Calculated properties

1. HfZrO4 (space group Pc), La on Hf's site next to Ta on Hf's site, an ordered alloy: HSE06 (remark: some electrons of La_Hf–Ta_Hf(-5) may be the host's own; La_Hf–Ta_Hf(-5) may not be converged; shallow levels aren't counted) lowest stable charge state q_min -5 e
2. V2MnTeO7 (space group P-1): r²SCAN+U total magnetic moment per atom 0.6 μB/atom
3. InScZnSe3(0 4 1) (space group Cmcm), terminated by half a layer of ScSe4, with In beneath, from the bulk band edges: HSE06 ionization potential 5.0 eV
4. CuBiOSe(1 0 1) (space group P4/nmm), Bi-terminated, with CuO beneath: r²SCAN outward relaxation of surface Bi atoms relative to the slab center -0.19 Å
5. Ba2BiCu2S5 (space group C2/m), (001) surface, ending in Ba over CuS and, on the other side, ending in S over Bi: r²SCAN mean E_surf 0.53 J/m^2, mean tensile surface stress τ (in-plane average) -0.1 N/m
6. Bi2Mg2Ba (space group P-3m1), O at the Bi position (O_Bi), at the defect's most favorable μ limit: r²SCAN+rVV10 with HSE06 band edges charge-state +1 formation energy (EF at the VB maximum) 2.29 eV, charge-state 0 formation energy (EF at the VB maximum) 2.81 eV, charge-state -1 formation energy (EF at the VB maximum) 3.73 eV
7. PtNiF6(01-12) (space group R-3), terminated by half a layer of F, with 2 F and NiPt beneath, from the bulk band edges: r²SCAN+U ionization potential 9.0 eV
8. MgCd2Te3 (space group Cc), (010) surface, ending in MgCdTe2 over Cd2Te2, from the bulk band edges: r²SCAN+rVV10 ionization potential 5.7 eV
9. SiSe2 (space group P21/c), F on Se's site, site 4e at 0.01 0.05 0.75: r²SCAN+rVV10 with HSE06 band edges number of unpaired electrons in the +1 charge state 0.00, number of unpaired electrons in the 0 charge state 1, number of unpaired electrons in the -1 charge state 0.00
10. TaCoSr2O6 (space group Fm-3m), Ti at the Ta position (Ti_Ta): HSE06 (remark: further charges may be stable) trap level Et − Ev (0/-1) 0.93 eV, trap depth Ec − Et (0/-1) 3.05 eV
11. GaIn7P8 (space group F-43m), P antisite on the Ga site (P_Ga): DD-RSH-CAM (remark: further charges may be stable) trap level Et − Ev (+2/+1) 0.79 eV, trap depth Ec − Et (+2/+1) 0.67 eV, trap level Et − Ev (+1/0) 1.01 eV, trap depth Ec − Et (+1/0) 0.45 eV
12. AlGa3Sr3(0 0 1) (space group C2/m), SrGa-terminated, with Sr beneath and, on the other side, SrGa-terminated, with SrGa, SrGa and Sr beneath: r²SCAN mean E_surf 0.74 J/m^2, mean tensile surface stress τ (in-plane average) 0.7 N/m
13. ZrFe4P2 (space group P42/mnm), dilute Pd solute: r²SCAN (remark: it replaces Fe) E_sol at the solubility limit 0.46 eV, solute-induced volume change 5.2 Å³ per solute atom, impurity magnetic moment 0.2 Bohr magnetons
14. SnPO3F (space group P2_1/c), neutral F vacancy defect (Vac_F), F-rich conditions: r²SCAN+rVV10 energy of formation 5.4 eV
15. Al3.75Ru0.25C3 (space group R-3m), random solid solution: HSE06 calculated band gap 1.0 eV
16. Al7Mg(1 1 0) (space group Fm-3m), terminated by half a layer of Al, with MgAl3 beneath: r²SCAN WF 4.0 eV